DFT results

At the GGA-PBEsol level, BaSr₂MgSb₂O [I4mm] shows an enthalpy of formation of -1.36 eV/atom.

According to GGA-PBEsol, SrCdSSe [R3m] has an enthalpy of formation of -1.27 eV/atom.

At the GGA-PBEsol level, CdI2-type SnSe₂ shows an enthalpy of formation of -0.36 eV/atom. In the lab, it shows a formation enthalpy of -121.34 kJ/mol.

At the optB86b-vdW level, CoAg₂CuIn₂ [P3m1] (remark: doubtful: it includes the strain energy of another functional's geometry) shows an enthalpy of formation of 0.16 eV/atom.

At the revTPSS level, CoIrSi [P6₃/mmc] (remark: doubtful: it includes the strain energy of another functional's geometry) shows an enthalpy of formation of -0.46 eV/atom.

According to PET-OMAD-S (machine-learned potential), ZrSi₅N₈ [I4̄] has an enthalpy of formation of -1.12 eV/atom.

According to mBEEF, LaBiS [P4/nmm] has an enthalpy of formation of -1.65 eV/atom.

At the SCAN level, Ba₂LuBiO₆ [C2/m] shows an enthalpy of formation of -2.69 eV/atom.

According to RPA@r2SCAN, TaS2 [P42/mnm] has an enthalpy of formation of -1.07 eV/atom. Experiment gives TaS2 (hexagonal) a formation enthalpy of -354 kJ/mol, or -1.223 eV/atom (298 K).

At the PET-MAD-S 1.6 (machine-learned potential) level, Zn4Ga2N [I41/amd] shows an enthalpy of formation of 0.22 eV/atom.

At the vdW-DF2 level, PbPd₆Bi [Cmmm] (Cmmm-type ordering) (remark: doubtful: it includes the strain energy of another functional's geometry) shows an enthalpy of formation of -0.05 eV/atom.

At the vdW-DF level, La₄Sn₂O [I4/mmm] (remark: doubtful: it includes the strain energy of another functional's geometry) shows an enthalpy of formation of -1.32 eV/atom.

According to WC, Ta₃Zr₂CN₄ [P3m1] has an enthalpy of formation of -1.36 eV/atom.

At the PET-OMat-S (machine-learned potential) level, Nb₂PtNi₃ [Pmm2] shows an enthalpy of formation of -0.35 eV/atom.

According to r2SCAN+D3(BJ), CHN₅O₃ [Cc] has an enthalpy of formation of 0.08 eV/atom.

According to GGA-PBEsol, YOs2GeP [I4mm] has an enthalpy of formation of -0.67 eV/atom.

According to AM05, In3B3As4Sb2 [P3m1] has an enthalpy of formation of 0.35 eV/atom.

At the vdW-DF level, Sr₂CaIn₂As₄ [C2/m] (remark: doubtful: it includes the strain energy of another functional's geometry) shows an enthalpy of formation of -0.86 eV/atom.

According to rMS-RPBEl, IrAgPtNiAl₄ [Pmmm] (remark: doubtful: it includes the strain energy of another functional's geometry) has an enthalpy of formation of -0.67 eV/atom.

At the GGA-PBEsol level, Zr₆CSb [R3̄] shows an enthalpy of formation of -0.44 eV/atom.

According to GGA-PBEsol, Mo4AlGeC2 [P-6m2] has an enthalpy of formation of -0.19 eV/atom.

At the PET-OMat-S (machine-learned potential) level, Nb₆Au₇ [R3̄m] shows an enthalpy of formation of 0.09 eV/atom.

According to LDA, Ag₄InGaAl₂S₈ [Amm2] (remark: doubtful: it includes the strain energy of another functional's geometry) has an enthalpy of formation of -0.64 eV/atom.

According to optB86b-vdW, MnSi₆ [Cmcm] (remark: doubtful: it includes the strain energy of another functional's geometry) has an enthalpy of formation of 0.25 eV/atom.